Task: estimate the MS-B86bl result for HfTiNiSi2 (Pmc21).
Answer: volume 15 Å³/atom

Task: estimate the DFT (r2SCAN) result for Ca4ZnCu5Al2 (Amm2).
Answer: volume 18 Å³/atom

Q: What does DFT (r2SCAN) give for Ca3V2O7 (I4/mmm)?
A: The volume is 11 Å³/atom.

Task: estimate the DFT-PBEsol result for MnCoZn2 (Pmmm).
Answer: volume 12 Å³/atom

Q: What does MACE-MPA-0+D3(BJ) (machine-learned potential) give for SiAsS (P-1)?
A: The volume is 23 Å³/atom.

Q: What does DFT-PBEsol give for BeCd2SeTe2 (I-4m2)?
A: The volume is 28 Å³/atom.

Q: What does SevenNet-0+D3(BJ) (machine-learned potential) give for Rb2K2Zn2SiGe (Amm2)?
A: The volume is 31 Å³/atom.

Q: What does DFT (r2SCAN) give for Nb3W3Mo2 (Immm)?
A: The volume is 16 Å³/atom.

Q: What does PET-MAD-S 1.6+D3(BJ) (machine-learned potential) give for FrZnI3 (Cmc21)?
A: The volume is 42 Å³/atom.

Q: What does PET-MAD-S 1.6 (machine-learned potential) give for Ge2Sn3C3 (Pm)?
A: The volume is 18 Å³/atom.

Task: estimate the r²SCAN+rVV10 result for InAl2As3 (Pmn21).
Answer: volume 24 Å³/atom

Q: What does MACE-MPA-0 (machine-learned potential) give for Ca9TeSe2C9 (P-62m)?
A: The volume is 20 Å³/atom.

Q: What does TM give for Ta2Mo4BC3 (Amm2)?
A: The volume is 11 Å³/atom.

Q: What does PET-OMat-S (machine-learned potential) give for YMn2Si2 (I4/mmm)?
A: The volume is 16 Å³/atom.

Task: estimate the PET-OMat-S (machine-learned potential) result for BaRh3Zn2 (P6/mmm).
Answer: volume 19 Å³/atom

Q: What does HSE12s give for Ta3Nb2Te4 (Cm)?
A: The volume is 21 Å³/atom.